| compound | space group | system | method | remark | result |
|---|---|---|---|---|---|
| gallium zinc oxide (amorphous, 2 Ga per 1 Zn) | - | Ga atom (neighbours O at 1.81, 1.81, 1.92 and 1.93 Å; nearest metal Zn at 2.85 Å; 3.94 Å from the defect) at an O vacancy (charge +1; the missing O was bonded to 2 Ga and 1 Zn; nearest metals Zn at 1.6 Å, Ga at 1.7 Å, Ga at 2.7 Å, Ga at 3.2 Å and Ga at 3.5 Å) | HSE06 on r2SCAN geometries | a learned potential made the glass; this form is never the stable one in HSE06 | s-orbital spin population in the atom's PAW sphere 0.000 electrons; α minus β p-electron population in the atom's PAW sphere -0.001 electrons; d-orbital spin population in the atom's PAW sphere 0.001 electrons |
| cubic BAs | F4̄3m, #216 | P interstitial, in the lowest-energy configuration along its migration path | GGA-PBEsol | not checked against measurements | lowest of the three principal elastic dipole components, charge -1, Fermi level pinned to the VBM (positive = lattice dilation) 10.2 eV; intermediate principal component of the defect elastic dipole in charge state -1, Fermi energy at the valence-band maximum, positive for a defect that expands the host 12.6 eV; most positive principal value of the elastic dipole tensor for charge state -1, Fermi level pinned at the VBM (positive for an expansive defect) 32.6 eV |
| bare Mo(110) slab | - | reaction Si(OH)(OtBu)3 → C12H27O4Si* + H* (by O-H scission; Si(OH)(OtBu)3 = tris(tert-butoxy)(hydroxy)silane), 1.12 nm² supercell, gas pressure 10 Pa | transition-state theory on optB88-vdW//r2SCAN+rVV10 | r2SCAN+rVV10 missed its lab check on sticking probabilities; crowded by its periodic images; the adsorbed molecule has a nearly broken bond; with estimated vibrations | lg(r_net / s⁻¹) per site, competing pathways excluded, T = 150 °C 4.2; lg(r_net / s⁻¹) per site, competing pathways excluded, T = 250 °C 4.2; lg(r_net / s⁻¹) per site, competing pathways excluded, T = 350 °C 4.1; lg(r_net / s⁻¹) per site, competing pathways excluded, T = 450 °C 4.1 |
| 3C-SiC (F-43m) with Bi on 3.7% of the Si sites (1.8×10²¹ cm⁻³) | - | periodic array of neutral dopants, at the undoped r2SCAN lattice | r²SCAN | the same calculation in HSE06 missed its lab check | SOC-induced change in the optical effective mass (undoped host, rigid-band approximation, same electron concentration) 0.0 % |
| otherwise H-terminated Si(110) | - | band of the Si-H stretch of SiH bonded to three Si (2 modes per cell) at the reacting site after the step SiH2Cl2(g) → SiH2Cl* + Cl* (at two bonded surface atoms (bare Si and bare Si)), simulation cell of 1.3 nm² | rev-vdW-DF2 | the product may have lower forms | d_avg of the bonds involved in the stretching mode 1.502 Å |
| gas-phase dissociative electron attachment e⁻ + SnMe(NH2)3 → Sn(NH2)3 + CH3⁻ | - | - | B2GP-PLYP-D3(BJ)//ωB97X-D3(BJ) | not checked against measurements | thermochemical threshold at 0 K 2.78 eV |
| indium gallium oxide (amorphous, 1 In per 5 Ga) | - | In atom (neighbours O at 2.08, 2.11, 2.15, 2.19 and 2.44 Å; nearest metal Ga at 3.15 Å; 4.59 Å from the defect) at an O vacancy (charge +1; the missing O was bonded to 4 Ga; nearest metals Ga at 1.9 Å, Ga at 2.1 Å, Ga at 2.4 Å, Ga at 2.4 Å and Ga at 3.2 Å) | HSE06 on r2SCAN geometries | not checked against measurements; a learned potential made the glass; this method's Ga and In couplings were 30 to 70% too small in two measured radicals; the isotropic part lacks core polarization; this form is never the stable one in HSE06 | ¹¹⁵In Fermi contact hyperfine coupling 223 MHz; weakest principal hyperfine coupling to the indium-115 nucleus 219 MHz; ¹¹⁵In hyperfine interaction along the principal axis of second-strongest coupling 219 MHz; ¹¹⁵In A-tensor principal value (largest by absolute value) 232 MHz |
| beta-Si₃N₄ | - | Pt on the Si site, charge -3, spin 1/2, about C1 symmetry, nucleus: N with 2 Si at 1.64 to 1.67 Å and 1 Pt at 2.00 Å, 2.0 Å from the atom with the most spin | PBEsol on HSE06 geometries | - | a_iso(¹⁴N) 2.96 MHz; nitrogen-14 anisotropic hyperfine parameter (A∥ − a)/2 1.90 MHz; C_Q(¹⁴N) -1.75 MHz; spin density integrated over the atom's Voronoi cell 0.042 electrons |
| amorphous InGaZnO4 | - | O atom (bonded to 1 In, 1 Ga and 2 Zn; 2.70 Å from the defect) at an O vacancy (charge +2; the missing O was bonded to 2 In, 1 Ga and 1 Zn; nearest metals Ga at 2.2 Å, Zn at 2.4 Å, In at 2.4 Å, In at 3.0 Å and Zn at 3.4 Å) | LAK on r2SCAN geometries | such values missed their lab check; a learned potential made the glass; the sign means little, as η is near 1 | oxygen-17 quadrupolar coupling C_Q -3.01 MHz |
| loss of H⁺ from the neutral complex [NbO(O₂)(OH)(H₂O)₃] to give [NbO(O₂)(OH)₂(H₂O)₂]⁻ in water | - | ligand, in any protonation state: peroxide | r2SCAN-D4/SMD//B3LYP-D4 with 12 explicit outer waters | the same calculation in ωB97M-V/SMD missed its lab check; the method's mean absolute error on like measurements is 2.6 log units | negative base-10 logarithm of the acid dissociation constant at 25 °C 4.6 |
| hydroxylated (1̄11) surface of monoclinic HfO₂ with 2.3 terminal and 2.3 bridging OH groups per nm² | - | surface O atom (bonded to H and Hf, and to Zn of the adsorbate; accepting an H bond from O; level with the adsorbate-free surface's top heavy atom) beside intact adsorbed ZnEt2, areal coverage of 0.76 per square nanometer | r2SCAN on r2SCAN+rVV10 geometries | - | Bader charge on O in the ground state -1.30 e; QTAIM charge of O in the presence of the core hole, including the hole's charge -0.79 e |
| XeF₂ adsorbed on α-cristobalite SiO₂(101) with 4.9 Si-CH₃ per nm² | - | coverage 0.61 per nm², reacted: split into XeCH3F (with CH3 from the surface, unbound) and F (on Si), 1 Xe-F bond opened | HSE06-D3//r2SCAN+rVV10 | not checked against measurements; other products may be lower | adsorption energy of the reacted state relative to the gas-phase molecule (negative if exothermic) -2.14 eV |